Compound  Symmetry  Case  Theory  Remark  Result
In4NP2As  R3m  at 4 GPa  r2SCAN  without LO-TO splitting  highest phonon wavenumber at q = 0 (without LO–TO splitting) 523 cm⁻¹
Cu₂HgSnS₂TeSe  Cm, No. 8  -  HSE06  -  energy of mixing ΔE_mix (reference states: Cu₂HgSnS₂Se₂ and Cu₂HgSnS₂Te₂, both in space group Fmm2) 1.467 meV per atom
Ag₆InSb  P6̄m2, No. 187  -  r2SCAN  -  cell volume per atom 18.9 Å3/atom
wurtzite MgSe  P63mc  +3.6% biaxial strain in the (11-20) plane  PET-OMat-S (machine-learned potential)  -  cell volume per atom 28.0 Å3/atom